First-principles data

HSE06 on r2SCAN geometries predicts that a Zn atom (neighbours O at 1.92, 1.94, 2.11, 2.14 and 2.26 Å; nearest metal Zn at 2.77 Å; 3.85 Å from the defect) at interstitial H (charge 0; as H on metal; nearest metals Zn at 1.7 Å, Zn at 1.7 Å, Ga at 2.7 Å, Zn at 3.1 Å and In at 3.2 Å) in amorphous In-Ga-Zn oxide (In:Ga:Zn = 1:1:2) (remark: a learned potential made the glass; the structure isn't a minimum in HSE06; this form is never the stable one in HSE06) has a s-like net spin within the atom's PAW radius of -0.001 electrons, a p-orbital spin population in the atom's PAW sphere of 0.000 electrons and a d-orbital spin population in the atom's PAW sphere of 0.004 electrons. optB88-vdW on rev-vdW-DF2 geometries gives an ordered monolayer of the thiol C12H10S (R-SH → RS* + H*, R = biphenyl-4-yl, H* on a surface anion) on clean α-Al2O3(0001) surface (remark: this kind of calculation missed its lab check) a surface density that minimises the energy per adsorbed molecule (2.56, 3.41 and 5.11 compared) of 3.41 molecules/nm². r2SCAN gives NiAl (space group No. 221) (under (110)[001] shear, all other stress components relaxed) (remark: not checked against measurements; approximate; only a few wavevectors were tested) a σ_true at first loss of stability (by phonon softening) of 17.8 GPa and a critical engineering shear strain γ_c for the first lattice instability of 18.7 %. r2SCAN gives monoclinic (P21/c) HfO2 with Y on 12.5% of the cation sites, Ce on 6.25% of the cation sites and compensating vacancies on 3.12% of the O sites (stress-free, one quasi-random Hf26Y4Ce2O62 cell) (remark: not checked against measurements; the polar phase is strongly distorted) a ΔE relative to the polar Pca2_1 phase of -10.8 meV per formula unit. rev-vdW-DF2//r2SCAN+rVV10 predicts that the reaction pyrrole → NC4H4* + H* (by N-H scission, opening one of the surface's Si-O bonds) on OH-terminated amorphous SiO2 (4.1 OH nm⁻²) (1.45 nm² supercell) (remark: r2SCAN+rVV10 missed its lab check on barriers; one patch of a glass that a learned potential made; the adsorbed and transition states count from slightly different forms of the surface; the slab has a lower form) has a surface reaction barrier starting from the adsorbed state of 2.14 eV. PBEsol predicts that the polar Pca2₁ phase of HfO2 with 6.25 cat.% Sr and compensating vacancies on 3.12% of O sites, the Sr filling adjacent cation planes perpendicular to b in turn (Hf30Sr2O62 supercell, cell shape and volume relaxed to zero stress) (remark: not checked against measurements) has a B_H of 192 GPa and a Hill-averaged shear modulus of 96 GPa. LAK ΔSCF on r2SCAN geometries predicts that an O atom (neighbours Ga at 1.79 Å (which has 4 O), In at 2.10 Å (5 O), In at 2.21 Å (5 O); 2.0 Å from the defect) at an O vacancy holding one H (charge -1; as H on metal; the missing O was bonded to 1 In, 1 Ga and 1 Zn; nearest metals Ga at 1.8 Å, Zn at 2.1 Å, In at 2.3 Å, Zn at 2.9 Å and Zn at 3.2 Å) in reduced-density amorphous InGaZnO4 (ρ = 5.24 g cm⁻³) (remark: not checked against measurements; a learned potential made the glass; it may ionize in a larger cell; metals trap two of the electrons, and in HSE06 such forms are almost never as stable as charge +1; without the cell's charged background, about 0.2 eV higher per unit of positive charge) has a XPS chemical shift ΔE_b of the O 1s level relative to its mean in the defect-free film of -0.36 eV. HSE06 on r2SCAN geometries gives an O atom (bonded to 3 In and 1 Ga; 3.63 Å from the defect) at interstitial H (charge -1; as a hydroxyl; nearest metals In at 2.6 Å, In at 2.6 Å, In at 2.8 Å, Zn at 3.1 Å and In at 3.2 Å) in amorphous multicomponent oxide with In, Ga and Zn cations in a mole ratio of 2:2:1 (remark: such values missed their lab check; a learned potential made the glass; metals trap two of the electrons, and in HSE06 such forms are almost never as stable as charge +1; includes a lasting rearrangement of the glass) a ¹⁷O QCC (C_Q) of 4.00 MHz. B2GP-PLYP-D3(BJ)//ωB97X-D3(BJ) predicts that gaseous Ru(allyl) (name: (allyl)ruthenium) (remark: not checked against measurements) has a vertical ionization energy of 6.71 eV and a first adiabatic ionization energy of 6.63 eV. r2SCAN predicts that nitrogen at the oxygen position (N_O) in zircon (ZrSiO4) (in the q = -1 charge state) (remark: such values missed their lab check) has an oxygen 1s initial-state core-level shift (CLS) in binding energy with respect to the pristine crystal, for the one atom with the lower value among 2 inequivalent types 2.5 Å from the center of the defect of -0.53 eV, an initial-state ΔE_B(O 1s) w.r.t. perfect crystal (one atom at r = 2.5 Å from defect center, higher-valued of 2 site types at this r) of -0.45 eV, an O 1s binding-energy shift from the defect-free crystal in the initial-state approximation (average of 2 atoms 2.8 Å from the defect center) of -0.39 eV, an O 1s binding-energy shift from the defect-free crystal in the initial-state approximation (average of 4 atoms 2.9 Å from the defect center) of -0.36 eV, an O 1s binding-energy shift from the defect-free crystal in the initial-state approximation (average of 2 atoms 3.1 Å from the defect center) of -0.35 eV and an initial-state O 1s core-level binding energy shift relative to the pristine crystal for an atom 3.4 Å from the defect center of -0.23 eV. harmonic transition-state theory on r2SCAN+rVV10//rev-vdW-DF2 predicts that the decomposition of surface-bound IrCl(CO) to surface-bound Ir(CO) and chlorine adatom on Ir(111) (remark: the same calculation in rev-vdW-DF2 missed its lab check on barriers) has a log10 k_f(200 °C) in s⁻¹ of 5.2, a log10 k_f(300 °C) in s⁻¹ of 6.6, a log10 k_f(400 °C) in s⁻¹ of 7.6 and a log10 of the site-normalized backward rate constant in s⁻¹ at unit coverages, 300 °C of 10.4. r2SCAN+rVV10 predicts that a free-standing (011) film of 8 cation layers cut from polar orthorhombic (Pca21) Hf0.5Zr0.5O2 (polar axis c, Hf and Zr in alternate planes, with 3 HCl taken up on each face per 37 Å² cell) (remark: not checked against measurements; it may have no barrier to the lower form; only metastable) has a layer-averaged cation Bader charge (cation layer 1, numbered from the positive face of the polarisation) of 2.58 e, a layer-averaged cation Bader charge (cation layer 2, numbered from the positive face of the polarisation) of 2.66 e, a layer-averaged cation Bader charge (cation layer 3, numbered from the positive face of the polarisation) of 2.67 e, a layer-averaged cation Bader charge (cation layer 4, numbered from the positive face of the polarisation) of 2.67 e, a layer-averaged cation Bader charge (cation layer 5, numbered from the positive face of the polarisation) of 2.67 e and a layer-averaged cation Bader charge (cation layer 6, numbered from the positive face of the polarisation) of 2.67 e.